Computed values

r2SCAN meta-GGA gives TlAlSb2 [I-42d, no. 122] a volume per atom of 33.1 Å³/atom.